Calculated properties

Q: What does r²SCAN give for Pd$_2$Pt$_6$Al intermetallic (space group No. 136)?
A: The η$_Q$(Pd) is 0.60 and the highest Pd NQR frequency is 4.99 MHz.

Task: estimate the r²SCAN+rVV10 result for potassium gold neptunium sulfide (KAuNpS$_3$) (space group No. 63).
Answer: η$_Q$(K) 0.54, V$_{zz}$(Au) -20.0 ×10²¹ V/m² and η$_Q$(Au) 0.26

Q: What does r²SCAN give for Pd$_2$Pt$_8$Cu intermetallic (space group No. 12)?
A: The η$_Q$(Pd) is 0.71.

Task: estimate the r²SCAN result for Ag$_3$Au$_3$Zn$_{10}$ intermetallic (space group No. 189).
Answer: η$_Q$(Ag) 0.10, V$_{zz}$(Au) -8.84 ×10²¹ V/m², η$_Q$(Au) 0.43, size of the Au NMR quadrupolar coupling C$_Q$ 117 MHz and highest Au NQR frequency 60.2 MHz

Task: estimate the r²SCAN result for lead magnesium iridium oxide (Pb$_2$MgIrO$_6$) (space group No. 14).
Answer: η$_Q$(Pb) 0.05

Task: estimate the r²SCAN result for Ta$_2$PtAl intermetallic (space group No. 71).
Answer: η$_Q$(Ta) 0.06, V$_{zz}$(Pt) 27.6 ×10²¹ V/m² and η$_Q$(Pt) 0.81

Task: estimate the r²SCAN result for sodium lithium iridium oxide (Na$_2$LiIrO$_4$) (space group No. 10).
Answer: η$_Q$(Li) 0.62, V$_{zz}$(Ir) -14.0 ×10²¹ V/m² and η$_Q$(Ir) 0.51

Q: What does r²SCAN give for Ru$_2$PtGa$_4$ intermetallic (space group No. 139)?
A: The η$_Q$(Ru) is 0.18, the V$_{zz}$(Pt) is 16.0 ×10²¹ V/m² and the η$_Q$(Pt) is 0.00.

Task: estimate the r²SCAN result for LiPr2OsO6 (space group P21/c).
Answer: η$_Q$(Li) 0.30, V$_{zz}$(Os) 2.59 ×10²¹ V/m² and η$_Q$(Os) 0.87

Q: What does r²SCAN give for HfAgAu$_4$ intermetallic (space group No. 12)?
A: The η$_Q$(Hf) is 0.84.

Q: What does r²SCAN give for lanthanum iridium tin germanide (La$_3$IrSn$_3$Ge$_2$) (space group No. 189)?
A: The η$_Q$(La) is 0.03, the V$_{zz}$(Ir) is 5.91 ×10²¹ V/m² and the η$_Q$(Ir) is 0.00.

Task: estimate the r²SCAN result for Ta$_2$Ni$_9$Ir intermetallic (space group No. 2).
Answer: η$_Q$(Ta) 1, V$_{zz}$(Ir) 13.3 ×10²¹ V/m² and η$_Q$(Ir) 0.20

Q: What does r²SCAN give for Co$_7$Ni$_2$Ir intermetallic (space group No. 12)?
A: The η$_Q$(Ni) is 0.03, the V$_{zz}$(Ir) is -9.23 ×10²¹ V/m² and the η$_Q$(Ir) is 0.41.

Q: What does r²SCAN give for KPb2IrO6 (space group Pnnm)?
A: The η$_Q$(Pb) is 0.35.

Q: What does r²SCAN+rVV10 give for rubidium sodium mercury bromide (RbNa$_2$Hg$_2$Br$_7$) (space group No. 44)?
A: The η$_Q$(Rb) is 0.20.

Task: estimate the r²SCAN+rVV10 result for lanthanum magnesium nitride (La$_2$MgN) (space group No. 160).
Answer: η$_Q$(Mg) 0.00 and η$_Q$(N) 0.00